Within rev-vdW-DF2, AlH(N(CH3)3) on the Al-terminated Ni2Al3(10-11) surface is found to have a shortest adsorbate-surface Al-Al bond length of 2.61 Å, a nearest surface Al distance from adsorbate H of 1.77 Å, an intramolecular Al–N bond length of the adsorbed species of 2.09 Å, an intramolecular C–N bond length of the adsorbed species of 1.48 Å and an intramolecular Al–H bond length of the adsorbed species of 1.74 Å.

Within rev-vdW-DF2, Al-terminated θ-CuAl2(001) precovered with 2.2 acac per nm², with AlI3 adsorbed (1.83 nm² cell, acac: acetylacetonate) (remark: the layer rearranges into a higher form than its reference, and a lower one may exist; the layer has a lower arrangement that the search missed) is found to have a shortest adsorbate-surface Al-Al bond length of 2.58 Å, a nearest surface Al distance from adsorbate I of 2.84 Å and a r_max(Al–I), adsorbate-internal bonds of 2.67 Å.

Al(acac) adsorbed on Al-terminated NiAl(100) (acac: acetylacetonate) was studied in rev-vdW-DF2, where its shortest adsorbate-surface Al-Al bond length equals 2.75 Å, its nearest surface Al distance from adsorbate C equals 2.17 Å, its nearest surface Al distance from adsorbate O equals 1.85 Å, its maximum C–C bond distance in the adsorbate equals 1.52 Å, its r_max(Al–O), adsorbate-internal bonds equals 1.94 Å and its r_max(C–O), adsorbate-internal bonds equals 1.50 Å.

Within rev-vdW-DF2, Al(CH3)2 adsorbed on Al-terminated RuAl(100) precovered with 14.9 Al per nm² (1.07 nm² cell) (remark: the layer is metastable) is found to have a shortest adsorbate-surface Al-Al bond length of 2.66 Å, an intramolecular Al–C bond length of the adsorbed species of 1.98 Å and an intramolecular C–H bond length of the adsorbed species of 1.10 Å.